DFT results

* Au10Pd2Sr (space group Fmmm, no. 69): r2SCAN meta-GGA imaginary part of the dielectric constant due to interband transitions at 0.5 eV 48, imaginary part of the dielectric constant due to interband transitions at 0.75 eV 38, imaginary part of the dielectric constant due to interband transitions at 1 eV 44, imaginary part of the dielectric constant due to interband transitions at 1.25 eV 25, imaginary part of the dielectric constant due to interband transitions at 1.5 eV 18, imaginary part of the dielectric constant due to interband transitions at 2 eV 14
* Ca3Na2S6U (space group C2/m, no. 12): r2SCAN meta-GGA net spin moment 0.0 Bohr magnetons per atom